Calculated properties

TlHgAsS3 [Cmce, no. 64]; r2SCAN+rVV10; electrons per atom (filled shells, Tl 6s): 1.9; band centre from the valence band top (filled shells, Tl 6s): -4.11 eV; electrons per atom (filled shells, Tl 6p): 1.0; electrons per atom (filled shells, Hg 5d): 9.9; band centre from the valence band top (filled shells, Hg 5d): -6.40 eV; electrons per atom (filled shells, As 4s): 1.7